Calculated properties

According to r2SCAN on r2SCAN+rVV10 geometries, a substrate-free Hf0.5Zr0.5O2 film 6 cation layers thick, cut parallel to the (100) plane of the non-polar Pbcn crystal (indexing cell 4.9 × 5.7 × 5.2 Å, alternate-plane Hf/Zr order, substitution per face: 1 NH for O per 30 Å²) (remark: not checked against measurements; it may have no barrier to the lower form; only metastable) has a surface energy (mean of both faces, relative to the crystal and free NH3 and H2O at 0 K) of 2.67 J/m2 and an energy relative to the bulk monoclinic (P21/c) phase and free NH3 and H2O at 0 K of 929.8 meV per cation.
According to r2SCAN on r2SCAN+rVV10 geometries, the 5-cation-layer CeO2(111) slab (fluorite, Fm-3m) in vacuum (with 1 × (3 O → 2 N) substitution on each surface per 51 Å² cell) (remark: not checked against measurements) has a surface energy (mean of both faces, relative to the crystal and free NH3 and H2O at 0 K) of 2.62 J/m2, an energy relative to the bulk cubic (fluorite, Fm-3m) phase and free NH3 and H2O at 0 K of 835.6 meV per cation, an energy change from the bare film (per 3 O replaced by 2 N, taking up NH3 and giving off H2O, negative if favorable) of 5.673 eV and a magnitude of the difference between its faces' vacuum levels of 0.00 eV.
At the LDA on r2SCAN+rVV10 geometries level, a free-standing (110) film of 6 cation layers cut from tetragonal (P42/nmc) HfO2 (indexed on a 3.6 × 3.6 × 5.2 Å cell, with 1 NH3 taken up on each face per 26 Å² cell) (remark: not checked against measurements; it may have no barrier to the lower form; only metastable) shows a surface energy (mean of both faces, relative to the crystal and free NH3 at 0 K) of 1.12 J/m2 and an energy relative to the bulk monoclinic (P21/c) phase and free NH3 at 0 K of 416.7 meV per cation.
At the one-shot HSE06 on r2SCAN+rVV10 orbitals and geometries level, a free-standing (001) film of 4 cation layers cut from α-PbO2-type (Pbcn) GeO2 (indexed on a 4.3 × 5.3 × 4.8 Å cell, bare) (remark: not checked against measurements) shows a surface energy (mean of both faces) of 1.21 J/m2 and an energy relative to the bulk rutile (P42/mnm) phase of 546.3 meV per cation.
According to r2SCAN+rVV10, free-standing TiO2 in the rutile structure (P42/mnm, (001) slab, thickness = 10 cation layers) (2 × (one O → 2 Cl) per face, 2×2 cell, 84 Å²) (remark: not checked against measurements) has a surface energy (mean of both faces, relative to the crystal and free HCl and H2O at 0 K) of 0.97 J/m2, an energy change from the bare film (per O replaced by 2 Cl, taking up HCl and giving off H2O, negative if favorable) of -1.830 eV, a magnitude of the difference between its faces' vacuum levels of 0.01 eV and a change in ionisation energy from the bare film (from the bulk band edge, mean of both faces) of 2.17 eV.
At the RPBE on rescaled PBEsol geometries level, a (557)-oriented surface of Ni in Fm-3m, #225 (stepped surface with (111) terraces, unreconstructed) (remark: not checked against measurements) shows a surface energy of 1.84 J/m2. Experiment gives Ni (Fm-3m) a mean surface energy of 2.28 J/m².
According to r2SCAN on r2SCAN+rVV10 geometries, a substrate-free ZrO2 film 8 cation layers thick, cut parallel to the (011) plane of the non-polar Pbcn crystal (indices in the a, b, c = 5.0, 5.6, 5.2 Å setting, adsorbate-free) (remark: not checked against measurements; the Pbcn crystal isn't quite a minimum; it may have no barrier to the lower form; only metastable) has a surface energy (mean of both faces) of 1.71 J/m2.
At the r2SCAN+rVV10 level, a free-standing (0001) La2O3 slab (hexagonal, P-3m1) comprising 8 cation layers (indices in the a, b, c = 3.9, 3.9, 6.1 Å setting, adsorbate-free) (remark: not checked against measurements) shows a surface energy (mean of both faces) of 0.97 J/m2, an energy relative to the bulk hexagonal (P-3m1) phase of 203.1 meV per cation and a magnitude of the difference between its faces' vacuum levels of 0.00 eV.